ordered Hf0.5Zr0.5O2 in Pc, No. 7, pair made of Ti incorporated on the Hf sublattice and La incorporated on the Hf sublattice, polar orthorhombic phase, Hf and Zr in alternate (001) planes, charge 0, spin 1/2, about C1 symmetry / PBEsol on HSE06 geometries (remark: a lower, rearranged state exists) / net spin magnetization summed over all Hf sites -0.01 electrons / net spin magnetization summed over all La sites 0.01 electrons / net spin magnetization summed over all O sites 1.03 electrons / net spin magnetization summed over all Ti sites -0.02 electrons / net spin magnetization summed over all Zr sites -0.01 electrons
monoclinic HfO2 in P21/c, No. 14, pair made of Y incorporated on the Hf sublattice and N incorporated on the O sublattice, charge +3, spin 1/2, on the O site with 3 Hf at a mean 2.08 Å, about C1 symmetry / DD-PBE0 on HSE06 geometries / net spin magnetization summed over all Hf sites 0.02 electrons / net spin magnetization summed over all N sites 0.66 electrons / net spin magnetization summed over all O sites 0.33 electrons / net spin magnetization summed over all Y sites 0.00 electrons